Calculated properties

Crystal; Space group; System; Theory; Remark; Result
Rh(111) with adsorbed SiN; -; -; RPBE//rev-vdW-DF2; the same calculation in rev-vdW-DF2 missed its lab check; formation energy relative to NH₃(g), SiH₄(g) and H₂(g) 0.19 eV
gaseous AsHI⁺; -; singlet, cation of: hydridoiodoarsenic; ωB97X-D3(BJ); -; "harmonic wavenumber of normal mode 1 of 3 in order of increasing frequency 332 cm-1; harmonic wavenumber of normal mode 2 of 3 in order of increasing frequency 772 cm-1; harmonic wavenumber of normal mode 3 of 3 in order of increasing frequency 2259 cm-1"
thermal ALD of IrAl on Al/Ir-terminated IrAl(110) from Ir(C2H4)2Cp, then Al(C2H5)3; -; doses: 10 Pa for 2 s then 100 Pa for 10 s, with 5 s purges; a mean-field microkinetic model on RPBE//rev-vdW-DF2 (worse than guessing on published processes); "this model missed its lab check; the model has no sink for the precursor's carbon, so any that stays limits growth; no growth of IrAl, with solid C favoured; that may be false, as this functional puts deposition too far uphill"; "net per-cycle Al growth at 100 °C 0.00 atoms/nm²; net per-cycle Ir growth at 100 °C 0.00 atoms/nm²; net per-cycle Al growth at 200 °C 0.00 atoms/nm²; net per-cycle Ir growth at 200 °C 0.00 atoms/nm²; net per-cycle Al growth at 300 °C 0.00 atoms/nm²; net per-cycle Ir growth at 300 °C 0.00 atoms/nm²"
a single Sn adatom on Mo(110); -; -; r2SCAN+rVV10; this method missed its lab check on metal adatoms; adatom adsorption energy E_ads (gas-phase atom as zero, negative if bound) -4.646 eV
gas-phase dissociative electron attachment e⁻ + ScCp → Sc + Cp⁻; -; -; CCSD(T)//ωB97X-D3(BJ); not checked against measurements; minimum energy thermochemically required for the reaction at 0 K 1.79 eV
pristine (0001) facet of α-phase Al₂O₃; -; C atom (bonded to 2 H and 2 C) of intact adsorbed EtCOOH, θ = 0.73 nm⁻²; PBEsol ΔSCF on r2SCAN+rVV10 geometries; "not checked against measurements; at best metastable, as a reacted form is lower"; core-level C 1s binding-energy shift (relative to C bonded to 2 H and 2 C in gaseous EtCOOH) -0.21 eV
monoclinic Hf₀.₅Zr₀.₅O₂, space group P21/c, doped with gadolinium (6.25% of cation sites) and containing 1.56% compensating oxygen vacancies; -; in-plane lattice fixed to the polar phase's (001) plane at -3% biaxial strain, most stable orientation of this phase, one Hf₁₅Zr₁₅Gd₂O₆₃ special quasirandom structure; r2SCAN+rVV10; -; "effective coordination number of gadolinium 6.7; average bond distance of Gd to its bonded neighbors 2.263 Å; effective coordination number of hafnium 6.5; average bond distance of Hf to its bonded neighbors 2.096 Å; effective coordination number of zirconium 6.5; average bond distance of Zr to its bonded neighbors 2.110 Å"
Ti₂ReB₂; P4/mbm; cell and coordinates from the r²SCAN meta-GGA; HSE06 + Boltzmann transport with a constant mean free path; "the same calculation in r2SCAN missed its lab check; so anisotropic that a polycrystal's value can lie far from the mean"; "Hall carrier concentration n_H at 295 K (from the magnitude of the mean R_H) 2.55 ×10²² cm⁻³; μ_H(295 K) per nm of mean free path 1.25 cm2/V·s"
HfZrO4; Pc; interstitial O next to interstitial O, polar orthorhombic phase, Hf and Zr in alternate (001) planes, charge +1, spin 1/2, about C1 symmetry, nucleus: O with 1 O at 1.32 Å, 2 Hf at 2.15 to 2.20 Å and 1 Zr at 2.82 Å, part of the defect, 1.32 Å from the atom with the most spin; hybrid DFT (HSE06); this charge is never the stable one; PAW-sphere p spin population of the atom 0.272 electrons
reactant-complex minimum on the gas-phase potential energy surface for MoO₂Br₂ + Si(OCH₃)(OSiH₃)₃ → MoO₂(CH₃O)Br + SiBr(OSiH₃)₃; -; "singlet; second reactant: a molecular model of a methoxy group; surface modeled: silica"; ωB97X-D3(BJ); -; "Si–Br distance (bond formed in the reaction) 3.50 Å; bond order (Mayer) of the Si–Br bond formed on going from reactants to products 0.00"
gaseous W(CO)(N2)⁺; -; sextet, cation of: carbonyl(dinitrogen)tungsten; ωB97M-V//ωB97X-D3(BJ); -; electronic energy gap (quartet minus sextet) 0.47 eV
polar orthorhombic (Pca21) ZrO₂ with N on 3.12% of the anion sites and compensating vacancies on 1.56% of the O sites; -; mechanically free Zr₃₂O₆₁N₂ cell, single-domain switching, spacer layers turning polar and polar layers nonpolar; DFT (PBEsol); not checked against measurements; "polarization switching barrier 49.7 meV per formula unit; ΔE between final and initial polarization states, E_final − E_initial, with dopants kept on their original sites 34.5 meV per formula unit; spontaneous polarization P_s (half the switched charge along c) 51.3 μC/cm²"
the gas-phase ion-pair formation e⁻ + CHF=CH → C2HF⁺ + H⁻ + e⁻; -; parent molecule: 2-fluorovinyl radical; B2GP-PLYP-D3(BJ)//ωB97X-D3(BJ); not checked against measurements; minimum energy thermochemically required for the reaction at 0 K 12.57 eV
gas-phase dissociative electron attachment e⁻ + SiMe3(nBu) → SiMe3 + nBu⁻; -; -; ωB97M-V//ωB97X-D3(BJ); not checked against measurements; minimum energy thermochemically required for the reaction at 0 K 3.92 eV
amorphous Ga-Zn-O with Ga:Zn = 1:2; -; "O atom (bonded to 1 Ga and 3 Zn; 2.79 Å from the defect) at interstitial H (charge -1; as H on metal; nearest metals Zn at 1.6 Å, Zn at 1.8 Å, Ga at 2.8 Å, Ga at 2.9 Å and Ga at 3.1 Å)"; HSE06 on r2SCAN geometries; "such values missed their lab check; a learned potential made the glass; usually not the lowest form at this charge"; ¹⁷O quadrupolar coupling constant C_Q 2.30 MHz
gas-phase reaction PH2(tBu) + HF → PH(tBu)F + H2; -; -; CCSD(T)//PBE0-D3(BJ); -; reaction enthalpy at 298 K -8.8 kJ mol⁻¹
reaction of adsorbed HCl with adsorbed O to give adsorbed OH and adsorbed Cl on the Si-terminated (112) surface of tetragonal MoSi₂; -; -; harmonic transition-state theory on RPBE//rev-vdW-DF2; the surface itself rearranges; "log10 of the site-normalized forward rate constant in s⁻¹ at unit coverages, 200 °C 10.9; log10 of the site-normalized forward rate constant in s⁻¹ at unit coverages, 300 °C 11.0; log10 of the site-normalized forward rate constant in s⁻¹ at unit coverages, 400 °C 11.0; log10 k_b (s⁻¹ per site, unit coverages) at 300 °C -4.3"
gas-phase reaction Sc(C5Me5)3 → Sc(C5Me5)2 + C5Me5; -; -; ωB97M-V//PBE0-D3(BJ); not checked against measurements; "BDE at 298 K 145.3 kJ mol⁻¹; Gibbs free energy of reaction at 298 K and 1 bar 63 kJ mol⁻¹; Gibbs free energy of reaction at 500 K and 1 bar 8 kJ mol⁻¹; Gibbs free energy of reaction at 700 K and 1 bar -46 kJ mol⁻¹"
hydroxylated (1̄11)-oriented monoclinic HfO₂ surface with 2.3 × 10¹⁴ terminal and 2.3 × 10¹⁴ bridging OH per cm²; -; "band of the bend of OH bonded to two Hf (mixed with the skeletal bend at OH bonded to two Hf; symmetric Hf-O stretch of OH bonded to two Hf; the 5th highest in wavenumber of 5 such; 2 modes per cell) at the reacting site after the step O-H* + HfCl4 → O-HfCl3* + HCl, 1.3 nm² per periodic cell"; r2SCAN+rVV10; "not checked against measurements; the product may have lower forms; less sure, as it couples to atoms that were held"; per-cell infrared absorption intensity for light polarized normal to the surface 23 km/mol
bare (110) face of tungsten; -; "Mo(CO)6 adsorbed on a full inhibitor layer of methanethiol (bound by MeSH → CH3S* + ½ H2; 8.1 per nm²), in-plane cell area 1.48 nm²"; r2SCAN+rVV10; -; "shortest oxygen–hydrogen distance, from the molecule to an inhibitor 2.64 Å; height of the precursor Mo atom above the topmost heavy atom of the undisturbed layer 4.2 Å; net charge of the adsorbed molecule by Bader charge analysis -0.12 e"
a free-standing (-111) film of 6 cation layers cut from monoclinic (P21/c) HfO2; -; bare, doped with 1 Be for Hf and 1 O vacancy per 44 Å² cell, dopants in the outermost cation layer; one-shot HSE06 on r2SCAN+rVV10 orbitals and geometries; not checked against measurements; solution energy (taking up wurtzite BeO and giving off monoclinic HfO2) 1.027 eV per Be
amorphous In-Ga-O with In:Ga = 1:5; -; "Ga atom (with a share of the trapped electrons; neighbours O at 1.91, 1.92 and 1.93 Å; nearest metal Ga at 2.46 Å; 1.52 Å from the defect) at an O vacancy (charge 0; the missing O was bonded to 3 Ga; nearest metals Ga at 1.5 Å, Ga at 1.6 Å, Ga at 2.2 Å, Ga at 3.5 Å and Ga at 3.9 Å)"; DFT (r2SCAN); a learned potential made the glass; defect-induced increase in the s-electron population of the atom's sphere 0.10
dimerized Si(100)-(2×1) surface saturated with one H atom per dimer atom; -; reaction SiH3(NSi2H6) → SiH3* + NSi2H6* (opening one of the surface's Si-Si bonds), in-plane cell area 1.18 nm²; r2SCAN+rVV10; this method missed its lab check on barriers; "activation barrier from the adsorbed state 1.88 eV; transition-state level, with the zero of energy at the separated reactants 1.46 eV"
SiH4 adsorbed on Si0.5Ge0.5(100)-(2×1), with one H on each dimer atom; -; coverage 0.82 per nm², intact; rev-vdW-DF2//r2SCAN+rVV10; "not checked against measurements; one random arrangement of the alloy"; adsorption energy, defined as E(adsorbate/surface) − E(surface) − E(free adsorbate) -0.20 eV